Simulation summary

Calculations on SnSe2(0001) with a Bi2Se3(0001) overlayer with r2SCAN+rVV10 yield a work of separation of 0.223 J/m², a shortest distance across of 3.42 Å and an interface dipole of -0.0109 eV.